Simulation summary

Crystal  Space group  Case  Method  Remark  Result
Mo4Nb  #69  (0 1 0) surface plane, 6.7 Å slab  DFT (r2SCAN)  -  work function 4.70 eV
Mn2Se3V  #6  -  vdW-DF2  -  maximum spin magnetic moment on a single atom 3.557 μB
Ca2O4V  #55  (0 1 0) surface plane, 4.6 Å slab  r²SCAN+D3(BJ)-ATM  -  γ_surf 1.71 J/m^2
AgInMg2S4  #42  -  evGW0@r²SCAN  -  strong optical absorption onset E_onset at 10 μm⁻¹ 4.204 eV; spectral reflectance at 589 nm 14.25 %; refractive index at 589 nm 2.213; optical constant k at λ = 589 nm 0.000; refractive index at 193 nm 2.408; optical constant k at λ = 193 nm 1.152
NbSe7TeW3  #156  neutral V_Se defect (site 3 of 7), 48 atoms per supercell  r²SCAN+rVV10  -  average displacement of first-nearest-neighbor atoms away from the defect site -0.071 Å; largest displacement magnitude among host-lattice atoms 0.079 Å
Ta2VRh3Ni6  C2/m  -  PET-OMat-S (machine-learned potential)  -  S-wave velocity of the polycrystalline material 3.013 km s⁻¹; Debye temperature from elastic constants 427.5 K
BaKSb  #216  (1 1 0) surface plane, 11.5 Å slab  hybrid DFT (HSE06)  -  calculated energy gap 1.30 eV
Al3Ir2PdZr3  -  slab model of the (10-10) surface, around 12 Å in thickness, indices relative to the ordered structure's axes, outermost Zr exchanged for Ti  DFT-LDA  -  work function 4.00 eV
Cs4Cu3AgO4  Fmm2  -  DFT (PBEsol)  -  S-wave velocity of the polycrystalline material 1.341 km s⁻¹; Debye temperature from elastic constants 154.8 K
BaCF2MnO3  #176  Sr_Ba defect, 1/6 substitution  hybrid DFT (HSE06)  -  calculated largest gap near EF 5.468 eV; calculated gap between the highest occupied and lowest unoccupied levels 5.468 eV; total magnetization of the cell 30 μB; maximum spin magnetic moment on a single atom 4.347 μB
Ir5Mn  -  slab model of the (010) surface, t ≈ 11 Å, outermost Ir atoms replaced with Rh  DFT (PBEsol)  -  mean density of states in a window of roughly ±0.2 eV centred on EF 1.084 states/eV per atom; spin polarization P close to the Fermi level 18.86 %; maximum spin magnetic moment on a single atom 2.323 μB
dipalladium silicide  #129  -  TM  -  mean density of states in a window of roughly ±0.2 eV centred on EF 0.134 states/eV per atom
C2Hf2NTi  #156  Se_C defect (next to 3 Hf and 3 Ti), 1/8 substitution  r²SCAN-L  -  mean density of states in a window of roughly ±0.4 eV centred on EF 0.290 states/eV per atom
Hf3S5Te  #156  Cl_S defect (site 3 of 5), 1/20 substitution  rVV10  -  mean density of states in a window of roughly ±0.4 eV centred on EF 0.291 states/eV per atom
Sb2Se2Te  #166  Au_Sb defect, 1/26 substitution  DFT (PBEsol)  doubtful: it includes the strain energy of another functional's geometry  ΔE_sub 1.03 eV
PdSe3Sn  #12  neutral V_Pd defect, 30-site supercell, all Δμ = 0 relative to the elemental phases  DFT (r2SCAN)  doubtful: it includes the strain energy of another functional's geometry  ΔEf 2.25 eV
Ir4Ni  #87  -  DFT (PBEsol)  -  lowest ω_opt(Γ) (< 0 if imaginary) 131.8 cm^-1
NbNi2Rh  #123  -  DFT (PBEsol)  -  cell volume per atom 12.7 Å³ per atom
MgPt2SnSr  #119  (1 0 0) surface plane, 8.7 Å slab  r²SCAN+D3(BJ)+SOC  -  γ_surf 1.28 J/m^2
stannite-type Cu2HgS4Sn  -  Ni_Hg defect, 1/4 substitution  PBEsol+DMFT  -  maximum long-time d-shell magnetic moment in the paramagnetic phase 0.699 μB; instantaneous d-shell moment (maximum over sites) 1.036 μB
SrNi2Ga9  P6/mmm  Pb substituting for Ga (2-fold site), 1 in 18  r²SCAN+SOC  -  mean density of states in a window of roughly ±0.4 eV centred on EF 0.351 states/eV per atom
CMgScY2  #123  neutral Mg_Sc defect, 40 atoms per supercell  WC  -  mean density of states in a window of roughly ±0.4 eV centred on EF 0.915 states/eV per atom
ordered Mg0.4Zn0.6S  #44  (1 0 0) surface plane, 5.8 Å slab  r²SCAN+D4  -  ionization potential 6.28 eV
BeSe4Zn3  #121  (1 0 0) surface plane, 11.0 Å slab  WC  -  ionization potential 5.89 eV